TASK gives Hf-site Zn near the a-HfO2/a-In3GaZn2O8 interface (5.4 Å into the amorphous HfO2 from interface 1, at a site bonded to 6 O) (remark: one site in one model; involves a charge at which the stack's own anions bond to each other; the same calculation in HSE06 missed its lab check) a disproportionation energy U_eff for 2 D^q → D^(q+1) + D^(q−1), q = -1 of -0.42 eV.

TASK gives interstitial H near the interface of SiO2 on the polar faces of Al0.25Ga0.75N (2.4 Å into the amorphous SiO2 from interface 1, the metal face, (0001), of Al0.25Ga0.75N against SiO2, bonded to 1 O at charge +1, bonded to 1 Al + 1 Si at charge -1) (remark: one site in one model; the H stays a proton, with its electrons on the stack's own atoms; its depth differs with its charge; the same calculation in HSE06 missed its lab check) a disproportionation energy U_eff for 2 D^q → D^(q+1) + D^(q−1), q = 0 of -2.81 eV.

r2SCAN+rVV10 predicts that an O vacancy near the interface of amorphous Al2O3 on monolayer WSe2 (5.5 Å into the amorphous Al2O3 from interface 2, at a site bonded to 3 Al) (remark: one site in one model; includes a wider rearrangement of the stack; an unsure charge correction; a lower structure may be missing; the same calculation in HSE06 missed its lab check) has a disproportionation energy U_eff for 2 D^q → D^(q+1) + D^(q−1), q = +1 of -0.89 eV.

TASK gives Ga on As's site near the interface of Al2O3 on cation-terminated In0.5Ga0.5As(001) (2.6 Å into the In0.5Ga0.5As from interface 1, the upper cation-terminated (001) face of In0.5Ga0.5As against Al2O3, at a site bonded to 2 Ga + 2 In) (remark: one site in one model; includes a wider rearrangement of the stack; not converged with the cell's size; the same calculation in HSE06 missed its lab check) a disproportionation energy U_eff for 2 D^q → D^(q+1) + D^(q−1), q = -1 of -0.28 eV.

TASK predicts that C substituting for Si close to the interface between SiO2 and 4H-SiC(11-20) (0.6 Å into the amorphous SiO2 from interface 2, at a site bonded to 1 C + 3 O) (remark: one site in one model; involves a charge that breaks a bond of the interface's own; its depth differs with its charge; the same calculation in HSE06 missed its lab check) has a disproportionation energy U_eff for 2 D^q → D^(q+1) + D^(q−1), q = -1 of 0.36 eV.

HSE06 predicts that near-interfacial O_i defect in an a-HfO2/a-Al2O3 stack (1.5 Å into the amorphous Al2O3 from interface 1, bonded to 2 O at charge +2, bonded to 2 Al + 1 Hf at charge -2) (remark: one site in one model; not converged with the cell's size; this method missed its lab check) has a disproportionation energy U_eff for 2 D^q → D^(q+1) + D^(q−1), q = 0 of 2.70 eV and a disproportionation energy U_eff for 2 D^q → D^(q+1) + D^(q−1), q = -1 of -1.50 eV.

HISS predicts that interstitially incorporated C close to where the Al2O3 film meets the 4H-SiC(0001) substrate (0.5 Å into the amorphous Al2O3 from interface 2, the C face, (000-1), of 4H-SiC against Al2O3, bonded to 1 C + 3 Si at charge +2, bonded to 2 Al + 1 C + 1 Si at charge -4) (remark: one site in one model; includes a wider rearrangement of the stack; involves a charge that breaks a bond of the interface's own; not converged with the cell's size; the same calculation in HSE06 missed its lab check) has a disproportionation energy U_eff for 2 D^q → D^(q+1) + D^(q−1), q = -1 of -0.89 eV and a disproportionation energy U_eff for 2 D^q → D^(q+1) + D^(q−1), q = -2 of 1.80 eV.

TASK predicts that an O interstitial near where Al2O3 meets the (0001) face of Al0.25Ga0.75N (0.5 Å into the Al0.25Ga0.75N from interface 1, the Ga face, (0001), of Al0.25Ga0.75N against Al2O3, bonded to 1 Al + 3 Ga at charge +2, bonded to 1 Al + 2 Ga at charge -2) (remark: one site in one model; includes a wider rearrangement of the stack; the defect moves or rebonds away from this site; its depth differs with its charge; the same calculation in HSE06 missed its lab check) has a disproportionation energy U_eff for 2 D^q → D^(q+1) + D^(q−1), q = 0 of 1.79 eV and a disproportionation energy U_eff for 2 D^q → D^(q+1) + D^(q−1), q = -1 of -0.04 eV.